Relaxed structures from a DFT study of N on O's site near the interface of SiO2 on the polar faces of GaN

They can include metastable forms and reference structures, such as a clean host or a free molecule. Learned potentials proposed many of the starting structures, and made any amorphous part.

A periodic cell (Ga79H6N76O72Si33, charge +2, net moment 1 μB), relaxed in r2SCAN:
266
Lattice="11.4786 0 0 -0.4415 11.4701 0 0.483 -0.349 25.1699" pbc="T T T"
N 8.335 7.217 0.46
N 2.257 8.796 0.539
N 5.308 8.034 0.589
N 4.518 11.089 0.62
N 9.312 4.173 0.664
N 6.181 4.858 0.725
N 3.142 5.682 0.723
N 0.045 6.461 0.681
N 1.813 0.403 0.8
N 0.941 3.429 0.828
N 10.648 9.54 0.789
N 7.628 10.333 0.806
N 10.236 1.154 0.863
N 7.132 1.9 0.885
N 4.045 2.687 0.979
Ga 10.174 7.712 1.24
Ga 7.948 5.419 1.258
Ga 1.797 6.991 1.322
Ga 7.113 8.534 1.327
Ga 4.009 9.326 1.3
Ga 6.706 0.106 1.435
Ga 3.617 0.867 1.394
Ga 8.919 2.418 1.426
Ga 11.053 4.71 1.355
Ga 4.92 6.159 1.369
Ga 0.942 10.066 1.374
Ga 0.485 1.663 1.478
Ga 5.815 3.163 1.538
Ga 2.685 3.943 1.47
Ga 9.375 10.862 1.474
N 8 5.478 3.232
N 10.187 7.753 3.216
N 4.038 9.297 3.239
N 3.614 0.86 3.338
N 11.09 4.7 3.299
N 4.926 6.243 3.29
N 1.836 7.016 3.265
N 7.118 8.517 3.258
N 0.959 10.046 3.294
N 6.69 0.101 3.355
N 0.524 1.648 3.391
N 8.897 2.416 3.366
N 5.811 3.171 3.436
N 2.707 3.949 3.38
N 9.351 10.819 3.389
Ga 0.05 6.495 3.922
Ga 8.447 7.239 3.936
Ga 1.844 0.358 3.996
Ga 10.23 1.145 4.025
Ga 7.142 1.889 4.026
Ga 4.029 2.657 4.028
Ga 0.935 3.445 4.005
Ga 9.319 4.219 3.963
Ga 6.262 4.979 3.987
Ga 3.161 5.741 3.97
Ga 5.36 8.022 3.954
Ga 2.285 8.788 3.959
Ga 10.671 9.515 3.958
Ga 7.579 10.292 3.989
Ga 4.486 11.063 3.999
N 1.85 0.359 5.929
N 7.132 1.894 5.947
N 0.951 3.437 5.925
N 9.326 4.223 5.901
N 6.259 4.983 5.921
N 3.189 5.738 5.899
N 0.08 6.501 5.875
N 8.459 7.258 5.886
N 5.38 8.027 5.902
N 2.307 8.807 5.898
N 10.7 9.535 5.895
N 7.59 10.301 5.926
N 4.501 11.069 5.937
N 10.241 1.139 5.959
N 4.034 2.668 5.96
Ga 8.899 2.432 6.549
Ga 11.102 4.707 6.542
Ga 1.865 7.014 6.519
Ga 10.224 7.77 6.549
Ga 6.714 0.109 6.592
Ga 3.607 0.871 6.587
Ga 0.548 1.651 6.585
Ga 5.817 3.196 6.573
Ga 2.705 3.969 6.575
Ga 8.012 5.488 6.597
Ga 4.942 6.247 6.596
Ga 7.147 8.524 6.586
Ga 4.069 9.289 6.599
Ga 0.969 10.057 6.596
Ga 9.372 10.798 6.561
N 1.907 7.026 8.436
N 6.735 0.117 8.537
N 3.615 0.878 8.526
N 0.577 1.646 8.528
N 8.893 2.434 8.467
N 5.816 3.206 8.508
N 2.69 3.987 8.507
N 11.113 4.692 8.474
N 8.006 5.489 8.55
N 4.961 6.251 8.547
N 10.234 7.779 8.492
N 7.169 8.536 8.537
N 9.407 10.789 8.5
N 4.098 9.295 8.559
N 0.987 10.069 8.56
Ga 10.239 1.152 9.032
Ga 0.134 6.5 9.002
Ga 4.024 2.708 9.087
Ga 9.345 4.202 9.14
Ga 7.139 1.929 9.151
Ga 0.947 3.436 9.204
Ga 3.186 5.75 9.199
Ga 8.485 7.262 9.21
Ga 5.435 8.009 9.225
Ga 2.306 8.774 9.167
Ga 10.721 9.522 9.228
Ga 7.648 10.319 9.182
Ga 4.519 11.109 9.157
Ga 1.877 0.374 9.251
Ga 6.244 4.961 9.251
N 10.215 1.168 10.902
N 0.219 6.51 10.857
N 3.976 2.743 10.969
N 7.114 1.943 11.093
N 9.342 4.195 11.074
N 3.214 5.748 11.123
N 2.356 8.787 11.112
N 7.727 10.351 11.121
N 4.524 11.132 11.144
N 0.886 3.413 11.217
N 6.214 4.935 11.249
N 8.496 7.255 11.176
N 5.476 8.041 11.235
N 1.914 0.391 11.29
N 10.782 9.474 11.272
Ga 4.112 9.318 11.517
Ga 11.095 4.831 11.599
Ga 6.794 0.147 11.716
Ga 0.417 1.558 11.733
Ga 8.911 2.405 11.679
Ga 10.34 7.578 11.676
Ga 9.527 10.896 11.688
Ga 3.728 1.032 11.751
Ga 5.711 3.108 11.752
Ga 2.702 3.979 11.816
Ga 8.007 5.438 11.785
Ga 1.876 6.984 11.802
Ga 4.921 6.248 11.949
Ga 7.267 8.603 11.9
Ga 1.089 10.027 11.956
O 10.633 6.06 13.03
O 11.021 0.366 13.18
O 4.896 2.092 13.246
H 2.705 3.891 13.34
H 1.65 6.942 13.309
O 8.98 2.011 13.447
O 6.714 -0.132 13.469
O 8.191 5.336 13.578
O 7.458 8.949 13.686
O 1.515 9.823 13.707
O 4.932 6.337 13.771
Si 9.629 5.598 14.231
Si 9.887 0.959 14.258
Si 7.158 10.376 14.404
O 3.338 8.137 14.749
O 8.596 11.122 14.735
Si 5.018 2.489 14.842
O 6.133 3.688 14.878
O 10.188 4.26 14.913
Si 2.501 9.512 14.928
O 3.624 10.697 14.962
Si 4.043 6.711 15.063
O 2.884 5.57 15.251
O 9.706 6.845 15.263
O 3.604 3.008 15.437
O 10.647 1.712 15.473
O 1.054 3.547 15.609
O 6.207 10.28 15.729
O 5.508 1.252 15.756
Si 10.971 3.25 15.893
Si 2.534 4.132 15.903
Si 4.841 11.127 15.948
O 7.446 5.912 16.055
Si 6.854 4.376 16.156
Si 8.621 6.998 16.433
O 1.749 9.442 16.357
O 4.864 6.849 16.5
O 7.989 3.365 16.695
O 8.345 8.589 16.658
O 10.734 9.818 16.922
O 5.7 4.511 17.302
O 10.456 3.451 17.436
O 2.526 4.369 17.485
Si 9.224 9.667 17.502
O 4.362 10.826 17.471
Si 0.725 9.548 17.572
O 8.376 11.036 17.668
Si 5.366 6.017 17.822
O 9.222 6.535 17.867
Si 8.932 3.292 18.016
O 0.778 8.189 18.486
O 1.168 10.767 18.575
O 6.694 6.508 18.678
O 8.73 1.904 18.797
Si 2.854 4.962 18.921
O 4.152 5.936 18.891
Si 5.111 -0.161 18.965
Si 8.243 0.386 18.952
Si 8.226 6.032 19.044
O 9.529 9.216 19.045
O 6.648 0.273 19.103
O 8.447 4.427 19.08
O 4.192 1.124 19.316
O 1.621 5.843 19.503
O 3.13 3.659 19.813
Si 1.148 7.346 19.814
O 4.346 10.003 19.95
Si 1.43 -0.139 20.084
O 1.79 1.43 20.219
Si 3.271 2.121 20.203
O 8.857 -0.254 20.323
Si 9.608 10.137 20.379
O 8.697 6.665 20.455
O 2.435 8.096 20.545
O 10.983 10.969 20.584
O 11.335 7.238 20.816
Si 3.182 9.474 20.906
O 2.061 10.601 21.098
Si 9.81 7.431 21.333
O 9.482 9.007 21.522
O 4.012 2.262 21.633
O 5.145 -0.027 22.397
N 3.759 8.913 22.68
Si 4.732 1.491 22.805
O 9.6 6.859 22.876
O 5.097 8.892 23.12
O 4.856 4.377 23.535
O 10.96 4.608 23.474
O 6.816 6.525 23.534
O 1.299 7.561 23.454
O 1.011 0.952 23.621
O 6.009 2.13 23.588
O 9.723 2.203 23.593
O 8.286 4.402 23.601
O 2.235 4.876 23.579
O 7.206 11.138 23.701
O 4.127 6.796 23.776
O 7.894 8.612 23.762
O 1.914 10.119 23.763
O 9.769 10.564 23.8
O 3.567 1.141 23.934
Ga 0.719 5.84 23.907
Si 8.378 7.046 23.903
Ga 5.465 10.864 23.908
Si 9.724 3.75 24.01
Ga 6.554 3.919 23.97
Si 5.58 7.447 24.047
Si 2.39 8.58 23.967
Ga 10.751 0.819 24.069
Si 3.672 5.236 24.115
Si 2.275 0.214 24.215
Si 8.302 10.111 24.213
H 11.074 9.319 24.944
H 7.586 1.531 25.031
H 1.463 3.061 24.974
H 4.578 2.36 25.136

A periodic cell (Ga79H6N76O72Si33, charge +1, net moment 2 μB), relaxed in r2SCAN:
266
Lattice="11.4786 0 0 -0.4415 11.4701 0 0.483 -0.349 25.1699" pbc="T T T"
N 8.419 7.213 0.488
N 2.287 8.824 0.513
N 4.566 11.104 0.621
N 9.359 4.182 0.684
N 6.228 4.875 0.735
N 3.196 5.718 0.722
N 0.093 6.475 0.707
N 5.374 8.015 0.664
N 1.864 0.441 0.827
N 0.988 3.456 0.838
N 10.695 9.561 0.812
N 7.691 10.35 0.834
N 10.288 1.179 0.887
N 7.175 1.918 0.89
N 4.093 2.712 0.976
Ga 7.993 5.432 1.263
Ga 1.85 7.025 1.311
Ga 10.225 7.731 1.252
Ga 7.17 8.544 1.33
Ga 4.062 9.342 1.273
Ga 6.739 0.115 1.408
Ga 3.689 0.879 1.376
Ga 8.957 2.429 1.431
Ga 11.097 4.728 1.364
Ga 4.976 6.189 1.375
Ga 0.996 10.09 1.364
Ga 0.537 1.692 1.492
Ga 5.862 3.182 1.531
Ga 2.74 3.977 1.451
Ga 9.427 10.883 1.491
N 8.04 5.492 3.246
N 10.23 7.771 3.234
N 4.074 9.311 3.24
N 3.655 0.881 3.338
N 11.127 4.717 3.313
N 4.966 6.252 3.307
N 1.875 7.035 3.267
N 7.165 8.531 3.273
N 1 10.066 3.297
N 6.731 0.116 3.351
N 0.563 1.669 3.408
N 8.933 2.432 3.378
N 5.85 3.186 3.438
N 2.746 3.969 3.374
N 9.395 10.839 3.408
Ga 0.092 6.514 3.918
Ga 8.486 7.255 3.939
Ga 5.397 8.039 3.942
Ga 1.888 0.376 3.985
Ga 10.268 1.164 4.027
Ga 7.175 1.899 4.018
Ga 4.066 2.674 4.014
Ga 0.977 3.466 4.003
Ga 9.355 4.235 3.964
Ga 6.298 4.993 3.985
Ga 3.199 5.76 3.963
Ga 2.327 8.807 3.951
Ga 10.715 9.534 3.958
Ga 7.616 10.309 3.98
Ga 4.525 11.077 3.982
N 1.879 0.375 5.927
N 7.16 1.909 5.947
N 0.981 3.455 5.928
N 9.356 4.239 5.909
N 6.29 4.997 5.926
N 3.216 5.755 5.9
N 0.11 6.515 5.88
N 8.49 7.271 5.896
N 5.411 8.042 5.901
N 2.335 8.822 5.9
N 10.731 9.55 5.902
N 7.62 10.316 5.927
N 4.53 11.084 5.933
N 10.271 1.156 5.967
N 4.062 2.686 5.956
Ga 8.926 2.447 6.544
Ga 11.132 4.723 6.539
Ga 1.892 7.03 6.514
Ga 10.254 7.784 6.545
Ga 6.742 0.123 6.579
Ga 3.636 0.887 6.57
Ga 0.578 1.667 6.577
Ga 5.845 3.211 6.563
Ga 2.734 3.987 6.566
Ga 8.04 5.502 6.596
Ga 4.971 6.264 6.584
Ga 7.175 8.54 6.579
Ga 4.098 9.304 6.587
Ga 0.999 10.074 6.588
Ga 9.4 10.813 6.554
N 1.922 7.039 8.436
N 6.755 0.131 8.53
N 3.634 0.893 8.515
N 0.597 1.661 8.528
N 8.913 2.447 8.467
N 5.835 3.221 8.505
N 2.707 4.003 8.501
N 11.132 4.707 8.478
N 4.98 6.265 8.541
N 10.254 7.791 8.493
N 7.189 8.549 8.537
N 9.426 10.804 8.498
N 8.025 5.501 8.555
N 4.118 9.308 8.554
N 1.007 10.084 8.559
Ga 10.259 1.166 9.025
Ga 0.152 6.514 9.004
Ga 7.157 1.942 9.137
Ga 4.04 2.722 9.07
Ga 9.364 4.214 9.138
Ga 4.537 11.124 9.137
Ga 1.897 0.39 9.239
Ga 0.967 3.452 9.197
Ga 6.258 4.977 9.245
Ga 3.205 5.765 9.187
Ga 8.504 7.275 9.204
Ga 5.453 8.02 9.216
Ga 2.326 8.787 9.155
Ga 10.738 9.536 9.216
Ga 7.667 10.333 9.174
N 10.227 1.181 10.899
N 0.225 6.52 10.865
N 3.981 2.757 10.951
N 7.123 1.954 11.082
N 9.352 4.205 11.075
N 3.223 5.762 11.109
N 2.369 8.796 11.102
N 7.737 10.362 11.117
N 4.532 11.147 11.121
N 0.895 3.426 11.217
N 8.507 7.265 11.175
N 5.483 8.049 11.232
N 1.924 0.403 11.288
N 6.215 4.953 11.253
N 10.787 9.485 11.256
Ga 4.125 9.336 11.495
Ga 11.103 4.843 11.606
Ga 6.799 0.158 11.702
Ga 3.742 1.045 11.739
Ga 0.427 1.569 11.722
Ga 8.918 2.414 11.673
Ga 5.717 3.119 11.726
Ga 10.347 7.591 11.675
Ga 9.535 10.906 11.683
Ga 2.713 3.995 11.802
Ga 8.013 5.448 11.776
Ga 1.89 6.995 11.795
Ga 7.273 8.613 11.888
Ga 1.091 10.034 11.926
Ga 4.915 6.264 11.958
O 10.63 6.06 13.047
O 10.985 0.349 13.186
O 4.896 2.066 13.205
H 2.727 3.933 13.327
H 1.676 6.931 13.304
O 6.677 -0.156 13.446
O 8.948 1.998 13.439
O 8.181 5.33 13.57
O 7.44 8.938 13.679
O 1.461 9.781 13.677
O 4.83 6.377 13.784
Si 9.612 5.595 14.238
Si 9.846 0.943 14.256
Si 7.114 10.359 14.395
O 8.538 11.12 14.744
Si 4.987 2.459 14.801
O 6.081 3.676 14.862
O 10.158 4.257 14.932
O 3.201 8.103 14.879
Si 2.419 9.517 14.927
O 3.581 10.668 14.903
Si 3.961 6.693 15.107
O 2.842 5.514 15.319
O 9.654 6.838 15.277
O 3.544 2.937 15.351
O 10.599 1.696 15.474
O 5.483 1.226 15.711
O 1.007 3.52 15.651
O 6.138 10.246 15.701
Si 10.919 3.229 15.913
Si 2.512 4.048 15.918
Si 4.779 11.107 15.912
O 7.389 5.879 16.039
Si 6.799 4.348 16.153
O 1.61 9.588 16.319
Si 8.548 6.975 16.433
O 4.812 6.819 16.526
O 8.228 8.557 16.646
O 7.93 3.331 16.691
O 10.557 9.882 16.838
O 5.643 4.471 17.294
O 4.257 10.851 17.422
O 10.387 3.409 17.452
O 2.61 4.145 17.51
Si 0.544 9.611 17.5
Si 9.074 9.679 17.469
O 8.174 11.012 17.653
Si 5.292 5.966 17.84
O 9.141 6.514 17.869
Si 8.859 3.251 18.025
O 0.576 8.194 18.317
O 0.948 10.809 18.539
O 6.617 6.461 18.688
O 8.643 1.862 18.804
Si 4.939 -0.107 18.925
Si 2.766 4.895 18.909
O 4.073 5.86 18.896
Si 8.072 0.365 18.951
O 9.431 9.236 18.999
O 6.475 0.339 19.083
O 8.381 4.396 19.079
Si 8.154 6.002 19.051
O 4.021 1.193 19.228
O 1.475 5.82 19.244
Si 1.006 7.318 19.607
O 2.945 3.688 19.949
O 4.122 10.078 19.893
Si 1.235 -0.11 20.058
Si 3.161 2.127 20.249
O 1.681 1.428 20.267
O 2.32 8.06 20.251
O 8.197 11.132 20.308
Si 9.463 10.136 20.353
O 8.622 6.647 20.453
O 10.759 11.09 20.53
O 11.258 7.2 20.681
Si 2.956 9.436 20.783
O 1.791 10.508 21.029
Si 9.772 7.404 21.299
O 9.457 8.985 21.477
O 4.003 2.191 21.623
O 5.234 -0.02 22.389
N 3.379 8.909 22.46
Si 4.804 1.476 22.802
O 9.643 6.806 22.832
O 5.507 8.938 23.352
O 6.05 2.208 23.545
O 4.907 4.46 23.514
O 11.027 4.596 23.506
O 1.213 7.611 23.498
O 9.766 2.217 23.604
O 8.344 4.418 23.617
O 2.297 4.974 23.567
O 6.91 6.549 23.62
O 1.081 1.062 23.67
O 7.733 -0.281 23.774
O 4.195 6.889 23.795
O 8.15 8.626 23.803
O 1.861 10.169 23.81
O 9.863 10.61 23.814
Ga 5.552 10.702 23.835
O 3.645 1.133 23.949
Ga 0.75 5.864 23.93
Si 8.472 7.046 23.923
Si 2.362 8.62 23.927
Si 9.771 3.759 24.03
Ga 6.592 3.977 23.96
Ga 10.817 0.858 24.089
Si 3.739 5.332 24.103
Si 5.676 7.531 24.079
Si 2.323 0.265 24.242
Si 8.395 10.147 24.235
H 7.624 1.538 25.034
H 1.494 3.072 24.984
H 11.116 9.338 24.967
H 4.636 2.381 25.131

A periodic cell (Ga79H6N76O72Si33, charge +1), relaxed in r2SCAN:
266
Lattice="11.4786 0 0 -0.4415 11.4701 0 0.483 -0.349 25.1699" pbc="T T T"
N 8.334 7.227 0.457
N 2.252 8.821 0.52
N 5.307 8.04 0.583
N 4.514 11.087 0.582
N 9.309 4.186 0.664
N 6.176 4.877 0.726
N 3.141 5.697 0.72
N 0.042 6.471 0.684
N 1.811 0.417 0.798
N 0.935 3.443 0.827
N 10.638 9.548 0.794
N 7.637 10.341 0.811
N 10.238 1.169 0.86
N 7.126 1.916 0.874
N 4.032 2.697 0.95
Ga 7.943 5.433 1.247
Ga 10.17 7.723 1.226
Ga 3.624 0.866 1.343
Ga 11.052 4.724 1.346
Ga 1.798 7.023 1.293
Ga 7.105 8.546 1.31
Ga 4 9.339 1.27
Ga 0.944 10.072 1.343
Ga 6.687 0.111 1.382
Ga 8.913 2.427 1.408
Ga 2.683 3.959 1.45
Ga 4.916 6.187 1.352
Ga 0.492 1.674 1.464
Ga 5.803 3.174 1.515
Ga 9.377 10.874 1.466
N 7.996 5.489 3.228
N 10.183 7.763 3.212
N 4.035 9.307 3.227
N 6.685 0.112 3.326
N 3.613 0.872 3.312
N 11.085 4.711 3.297
N 4.923 6.256 3.283
N 1.832 7.028 3.253
N 7.114 8.527 3.251
N 0.955 10.057 3.283
N 0.521 1.66 3.385
N 8.892 2.427 3.357
N 5.804 3.182 3.421
N 2.704 3.96 3.368
N 9.35 10.832 3.385
Ga 9.314 4.229 3.948
Ga 3.156 5.754 3.949
Ga 0.049 6.509 3.903
Ga 8.442 7.252 3.922
Ga 5.354 8.036 3.936
Ga 2.283 8.801 3.938
Ga 10.671 9.528 3.941
Ga 1.846 0.367 3.968
Ga 10.227 1.157 4.008
Ga 7.134 1.895 3.999
Ga 4.024 2.663 4.003
Ga 0.933 3.455 3.989
Ga 6.255 4.99 3.967
Ga 7.571 10.307 3.963
Ga 4.483 11.075 3.969
N 1.847 0.369 5.913
N 10.237 1.15 5.95
N 7.126 1.903 5.929
N 4.029 2.677 5.945
N 0.948 3.448 5.915
N 9.321 4.233 5.893
N 6.254 4.992 5.91
N 3.183 5.749 5.886
N 0.076 6.511 5.866
N 8.454 7.269 5.879
N 5.376 8.037 5.893
N 2.303 8.817 5.887
N 10.696 9.545 5.886
N 7.584 10.312 5.911
N 4.497 11.079 5.92
Ga 8.892 2.441 6.531
Ga 11.098 4.718 6.524
Ga 1.861 7.025 6.502
Ga 10.22 7.781 6.534
Ga 9.366 10.808 6.542
Ga 6.709 0.119 6.571
Ga 3.603 0.881 6.566
Ga 0.545 1.66 6.565
Ga 5.812 3.204 6.552
Ga 2.702 3.979 6.556
Ga 8.006 5.499 6.581
Ga 4.937 6.258 6.578
Ga 7.142 8.536 6.569
Ga 4.064 9.301 6.58
Ga 0.965 10.068 6.575
N 1.902 7.035 8.425
N 6.729 0.127 8.524
N 3.611 0.888 8.512
N 0.572 1.655 8.514
N 8.886 2.443 8.454
N 5.811 3.215 8.495
N 2.686 3.997 8.495
N 11.108 4.702 8.462
N 8 5.499 8.54
N 4.956 6.26 8.536
N 10.228 7.789 8.482
N 7.163 8.546 8.527
N 4.093 9.305 8.548
N 0.982 10.079 8.547
N 9.401 10.798 8.488
Ga 10.233 1.162 9.014
Ga 0.129 6.51 8.986
Ga 7.133 1.938 9.136
Ga 4.019 2.716 9.073
Ga 9.339 4.211 9.123
Ga 4.514 11.119 9.141
Ga 1.872 0.384 9.233
Ga 0.943 3.445 9.185
Ga 6.238 4.97 9.237
Ga 3.181 5.76 9.184
Ga 8.478 7.273 9.197
Ga 5.429 8.018 9.21
Ga 2.301 8.785 9.151
Ga 10.717 9.532 9.212
Ga 7.642 10.329 9.169
N 0.212 6.518 10.844
N 10.209 1.177 10.887
N 3.972 2.751 10.959
N 7.107 1.951 11.083
N 9.336 4.204 11.059
N 3.208 5.756 11.112
N 2.349 8.796 11.099
N 7.721 10.36 11.113
N 4.518 11.141 11.132
N 0.881 3.422 11.203
N 6.208 4.943 11.239
N 8.489 7.266 11.169
N 5.469 8.049 11.226
N 1.909 0.399 11.278
N 10.779 9.483 11.264
Ga 4.105 9.326 11.503
Ga 11.089 4.839 11.583
Ga 6.787 0.156 11.709
Ga 3.722 1.04 11.739
Ga 0.412 1.566 11.716
Ga 8.906 2.414 11.663
Ga 5.704 3.115 11.745
Ga 10.335 7.587 11.662
Ga 9.522 10.905 11.676
Ga 2.696 3.987 11.804
Ga 8.001 5.446 11.772
Ga 1.87 6.994 11.788
Ga 4.914 6.255 11.941
Ga 7.259 8.615 11.896
Ga 1.087 10.036 11.949
O 10.629 6.062 13.02
O 11.012 0.372 13.168
O 4.886 2.099 13.244
H 2.694 3.9 13.329
H 1.643 6.957 13.296
O 8.979 2.026 13.432
O 6.7 -0.113 13.462
O 8.19 5.335 13.565
O 7.431 8.967 13.684
O 1.539 9.846 13.698
O 4.923 6.334 13.765
Si 9.88 0.97 14.245
Si 9.625 5.603 14.222
Si 7.138 10.396 14.405
O 3.344 8.146 14.734
O 8.582 11.139 14.722
Si 5.009 2.493 14.844
O 6.13 3.689 14.872
O 10.185 4.272 14.915
Si 2.503 9.518 14.937
O 3.617 10.705 15.01
Si 4.037 6.716 15.06
O 2.873 5.58 15.25
O 9.698 6.857 15.246
O 3.596 3.023 15.43
O 10.645 1.722 15.457
O 1.048 3.559 15.62
O 6.2 10.306 15.738
O 5.491 1.264 15.771
Si 10.965 3.257 15.895
Si 2.53 4.144 15.914
O 7.447 5.917 16.038
Si 4.83 11.14 16
Si 6.852 4.382 16.148
Si 8.621 7.003 16.427
O 1.736 9.417 16.353
O 4.859 6.851 16.495
O 7.986 3.369 16.685
O 8.353 8.594 16.66
O 10.742 9.821 16.937
O 5.699 4.517 17.291
O 10.445 3.443 17.435
O 2.532 4.381 17.493
Si 9.233 9.668 17.514
O 4.368 10.837 17.522
Si 0.733 9.525 17.59
O 8.386 11.037 17.675
Si 5.364 6.021 17.821
O 9.224 6.526 17.854
Si 8.919 3.288 18.014
O 0.762 8.151 18.473
O 1.199 10.73 18.596
O 6.699 6.515 18.66
O 8.704 1.903 18.792
Si 2.862 4.956 18.941
O 4.163 5.929 18.896
Si 5.114 -0.2 19.045
Si 8.246 0.375 18.968
Si 8.228 6.036 19.038
O 6.662 0.225 19.133
O 8.438 4.428 19.073
O 9.527 9.21 19.053
O 4.231 1.114 19.394
O 1.638 5.84 19.523
O 3.149 3.641 19.81
Si 1.162 7.352 19.828
O 4.339 9.97 20.01
Si 1.468 -0.166 20.107
O 1.796 1.417 20.208
Si 3.276 2.111 20.249
O 8.893 -0.243 20.331
O 8.697 6.669 20.445
Si 9.629 10.133 20.389
O 2.408 8.129 20.544
O 11.009 10.949 20.585
O 11.329 7.221 20.808
Si 3.208 9.454 21.047
O 2.082 10.616 21.146
Si 9.814 7.425 21.335
O 9.491 9.001 21.525
O 3.953 2.283 21.707
O 5.356 0.079 22.268
Si 4.787 1.483 22.795
N 3.682 9.084 22.761
O 9.59 6.849 22.869
O 5.123 8.909 23.172
O 4.863 4.425 23.508
O 10.965 4.622 23.478
O 6.815 6.552 23.535
O 1.309 7.545 23.457
O 5.991 2.194 23.631
O 9.726 2.223 23.59
O 8.289 4.426 23.603
O 2.236 4.855 23.596
O 1.046 1.06 23.655
O 7.624 -0.315 23.762
O 4.114 6.81 23.783
O 7.933 8.635 23.759
O 1.605 10.078 23.827
O 9.767 10.607 23.789
Ga 5.429 10.76 23.802
O 3.649 0.933 23.899
Ga 0.733 5.852 23.901
Si 8.374 7.063 23.899
Si 2.384 8.631 23.911
Si 9.726 3.769 24.008
Ga 6.549 3.966 23.966
Si 5.558 7.474 24.023
Ga 10.775 0.849 24.061
Si 3.672 5.259 24.105
Si 2.249 0.177 24.198
Si 8.306 10.139 24.216
H 11.094 9.327 24.947
H 7.564 1.544 25.02
H 1.454 3.069 24.972
H 4.598 2.38 25.106
